{"formula": "trigonal Al₃As₂Sb", "sg": "No. 156", "xc": "RPBE", "theoretical smallest direct gap [eV]": 0.647}
{"formula": "Hg3Zn2CdS3Se3", "sg": "P31m", "xc": "HSE06@PBE", "theoretical band gap [eV]": 1.08}
{"formula": "rhombohedral BiRuAl₂S₆", "sg": "No. 146", "case": "under an applied pressure of 5 GPa", "xc": "CHGNet 0.3.0 (machine-learned potential)", "volume [Å³/atom]": 18.0}
{"formula": "orthorhombic Sr₂Ni₂O₅", "sg": "No. 55", "xc": "PBE+U", "net magnetic moment [μB/atom]": 0.22}
{"formula": "PbAs2S2Te2", "sg": "R-3m", "xc": "DFT (LDA)", "volume [Å³/atom]": 24.5}
{"formula": "Ge3Si3N8", "sg": "P-6", "case": "-1.5% biaxial strain in the (0001) plane", "xc": "HSE06@PBE", "theoretical smallest direct gap [eV]": 4.992}
{"formula": "orthorhombic IrPtGe₂", "sg": "No. 31", "case": "under an applied pressure of 12 GPa", "xc": "DFT (LDA)", "theoretical band gap [eV]": 0.00}
{"formula": "orthorhombic HfTiN", "sg": "No. 65", "case": "+2.4% uniaxial strain parallel to [010]", "xc": "r2SCAN+SOC", "theoretical band gap [eV]": 0.00}
{"formula": "tetragonal K₂BaGeO₄", "sg": "No. 82", "xc": "SevenNet-0 (machine-learned potential)", "volume [Å³/atom]": 21.0}
{"formula": "cubic Mg₂OsH₆", "sg": "No. 225", "case": "-1% (111) biaxial strain", "xc": "SevenNet-0 (machine-learned potential)", "remark": "without LO-TO splitting", "highest zone-center phonon frequency [cm-1]": 2549}
{"formula": "tetragonal Zn₂SSe", "sg": "No. 115", "xc": "PET-OMAD-S (machine-learned potential)", "volume [Å³/atom]": 20.7}
{"formula": "trigonal Tl₂TiF₆", "sg": "No. 164", "xc": "DFT-PBEsol", "theoretical band gap [eV]": 4.09}
{"formula": "orthorhombic strontium zirconate", "sg": "No. 74", "xc": "DFT-HSE06", "theoretical band gap [eV]": 5.21}
{"formula": "monoclinic Ge₄S₂SeTe", "sg": "No. 6", "case": "+2% (001) biaxial strain", "xc": "DFT (LDA)", "mean electron effective mass [m_e]": 0.24}
{"formula": "trigonal HfZrVTe₆", "sg": "No. 156", "case": "+4.5% uniaxial strain parallel to [11̄00]", "xc": "PBE+D3(BJ)", "density of states within about 0.2 eV of the Fermi level [states/eV per atom]": 0.483, "spin polarisation near the Fermi level [%]": 40.41, "largest spin moment on one atom [μB]": 1.428, "uniaxial stress, positive in tension [GPa]": 2.548}
{"formula": "rhombohedral Sn₃Ge₃P₈", "sg": "No. 146", "xc": "DFT-PBE", "shear modulus (Hill average) [GPa]": 20.90, "Young's modulus (Hill average) [GPa]": 54.06, "elastic constant C11 [GPa]": 78.18, "elastic constant C12 [GPa]": 21.70, "elastic constant C13 [GPa]": 22.82}
{"formula": "trigonal TiSi₂C₃", "sg": "No. 156", "xc": "DFT-PBEsol", "density of states within about 0.2 eV of the Fermi level [states/eV per atom]": 0.342}
{"formula": "cubic AlGa₃N₄", "sg": "No. 215", "case": "lattice parameters set to Sc₃AlN₄ values", "xc": "DFT-PBEsol", "lowest optical phonon at the zone centre (negative if imaginary) [cm⁻¹]": 171.7, "birefringence (extraordinary less ordinary index)": 0.000}
{"formula": "hexagonal Ni₂PAs", "sg": "No. 187", "xc": "DFT (LDA)", "theoretical band gap [eV]": 0.00}
{"formula": "orthorhombic boron phosphide", "sg": "No. 42", "experiment": "BP (F-43m): band gap 2.0 eV (298 K)", "xc": "r2SCAN+rVV10", "theoretical band gap [eV]": 0.27}
{"formula": "tetragonal Cs₃ZnCl₅", "sg": "No. 140", "case": "-1.5% uniaxial strain parallel to [110]", "xc": "DFT-PBE", "theoretical band gap [eV]": 4.48}
{"formula": "tetragonal gallium antimonide", "sg": "No. 119", "experiment": "GaSb (phase not stated): band gap 0.68 eV (300 K, thermal band gap)", "xc": "DFT (LDA)", "theoretical band gap [eV]": 0.00}
{"formula": "Pb2HfTiO6", "sg": "P4mm", "xc": "r2SCAN+rVV10", "theoretical band gap [eV]": 2.83}
{"formula": "monoclinic InGaY₂N₄", "sg": "No. 6", "xc": "DFT-r2SCAN", "mean distance from the Y site to its 4 nearest neighbours [Å]": 2.226}
{"formula": "rhombohedral SbB₂N₃", "sg": "No. 167", "xc": "rev-vdW-DF2", "remark": "without LO-TO splitting", "highest zone-center phonon frequency [cm-1]": 1144}
{"formula": "monoclinic CdMnSSe", "sg": "No. 8", "xc": "DFT (LDA)", "remark": "doubtful: it includes the strain energy of another functional's geometry", "formation energy [eV/atom]": -0.50}
{"formula": "nickel", "experiment": "saturation moment per atom 0.616 μB (extrapolated to 0 K)", "xc": "DFT-PBE", "net magnetic moment [μB/atom]": 0.67}
{"formula": "macedonite (lead titanate)", "case": "-0.75% (100) biaxial strain", "xc": "WC", "theoretical smallest direct gap [eV]": 2.167}
{"formula": "TaNb3As2P2", "sg": "Pmm2", "case": "+2.4% uniaxial strain along [001]", "xc": "DFT-r2SCAN", "volume [Å³/atom]": 16.9}
{"formula": "Na2TaNbO6", "sg": "Pmm2", "xc": "SCAN", "remark": "doubtful: it includes the strain energy of another functional's geometry", "formation energy [eV/atom]": -2.85}
{"formula": "rhombohedral barium titanate", "experiment": "BaTiO3 (P4mm): formation enthalpy -1659.8 kJ/mol, or -3.4405 eV/atom (298 K)", "xc": "SevenNet-l3i5+D3(BJ) (machine-learned potential)", "formation energy [eV/atom]": -3.18}
{"formula": "cubic Co₃NiSi₈", "sg": "No. 221", "case": "+1% uniaxial strain parallel to [110]", "xc": "DFT-r2SCAN", "density of states within about 0.4 eV of the Fermi level [states/eV per atom]": 0.278, "energy relative to the unstrained cell [meV/atom]": 0.618, "uniaxial stress, positive in tension [GPa]": 1.889}